Compound & Space group & System & Functional & Formation energy at the VBM for charge state 0 [eV] & Formation energy at the VBM for charge state -1 [eV] \\
\hline
InGaAlSb3 (indium gallium aluminum antimonide) & Imm2, orthorhombic & antisite Ga on the In sublattice (Ga(In)), in the growth that favours it most & r2SCAN+rVV10 with HSE06 band edges & 0.01 & 1.67 \\